Simulation summary

Zr2Fe2In (P4/mbm) | r2SCAN meta-GGA | near-Fermi-level density of states (DOS, window half-width ≈ 0.4 eV) 0.704 states/eV per atom | spin polarisation in the vicinity of the Fermi level -8.90 % | maximum local spin moment 2.343 μB
BaPd3Ga2 (#191), cadmium-on-gallium substitution, site fraction 1/12 | r2SCAN meta-GGA | near-Fermi-level density of states (DOS, window half-width ≈ 0.4 eV) 0.297 states/eV per atom
B2 TiRu, lead-on-ruthenium substitution, doped with 6.25% lead | r2SCAN+rVV10+SOC | near-Fermi-level density of states (DOS, window half-width ≈ 0.4 eV) 0.367 states/eV per atom
HfVMo14 (#65), neutral molybdenum vacancy (site 6 of 6), supercell size: 32 atoms | DFT (PBEsol) | near-Fermi-level density of states (DOS, window half-width ≈ 0.4 eV) 0.649 states/eV per atom
Ca3ZnAl3Sn2 (P31m) | AM05 | near-Fermi-level density of states (DOS, window half-width ≈ 0.4 eV) 0.341 states/eV per atom
NbPt8 (I4/mmm), neutral O interstitial, 27-atom cell | MVS | near-Fermi-level density of states (DOS, window half-width ≈ 0.4 eV) 0.703 states/eV per atom
TaV2Ru (F-43m), neutral V vacancy (next to 4 Ru and 4 V), 32-atom cell | DFT (PBEsol) | near-Fermi-level density of states (DOS, window half-width ≈ 0.4 eV) 0.926 states/eV per atom
V2Co3NiSi6 (#160), neutral silicon vacancy (site 3 of 6), supercell size: 36 atoms | HISS | near-Fermi-level density of states (DOS, window half-width ≈ 0.4 eV) 0.264 states/eV per atom
YIrBi (#157), neutral yttrium self-interstitial, supercell size: 27 atoms | HSE06 hybrid DFT | near-Fermi-level density of states (DOS, window half-width ≈ 0.4 eV) 0.320 states/eV per atom
A15 Mo3Si (Pm-3n), Re substituting for Si, 1 in 8 | DFT (PBEsol) | near-Fermi-level density of states (DOS, window half-width ≈ 0.4 eV) 0.598 states/eV per atom
Ta2Nb2HfC5 (#12) | DFT (PBEsol) | near-Fermi-level density of states (DOS, window half-width ≈ 0.4 eV) 0.291 states/eV per atom
Mn6GeGa (#38) | MS-PBEl | near-Fermi-level density of states (DOS, window half-width ≈ 0.4 eV) 0.680 states/eV per atom | spin polarisation in the vicinity of the Fermi level 9.25 % | maximum local spin moment 2.421 μB